With PBEsol on HSE06 geometries, we obtain for an O vacancy complexed with Sr incorporated on the Zr sublattice in monoclinic O2Zr (charge +1, spin 1/2, on the O site with 3 Zr at a mean 2.09 Å, about C1 symmetry, nucleus: Zr with 7 O at 2.02 to 2.38 Å, 2.34 Å from the atom with the most spin) (remark: this charge is never the stable one; the isotropic part is numerically unsure by about 3 MHz; the isotropic part lacks core polarization) an isotropic ⁹¹Zr hyperfine coupling a of 10.2 MHz.